Simulation summary

1. gallium(III) phosphate in C222₁, orthorhombic: r2SCAN with spin–orbit coupling valence-band spin-splitting energy 0.00 meV, magnitude of the conduction-band spin splitting 0.00 meV
2. Ir₄Ca₃Si₄ in I4̄3m, cubic: r²SCAN interband ε2 at 0.5 eV 95, interband ε2 at 0.75 eV 34, interband ε2 at 1 eV 19, interband ε2 at 1.25 eV 24, interband ε2 at 1.5 eV 19, interband ε2 at 2 eV 8.5
3. Tl₂Li₃I₅ in C2/m, monoclinic: HSE06 theoretical VBM–CBM gap 3.64 eV
4. AlMg₂La in Cmcm, orthorhombic: r²SCAN second-order elastic constant C44 28.6 GPa, second-order elastic constant C55 55.4 GPa, second-order elastic constant C66 33.3 GPa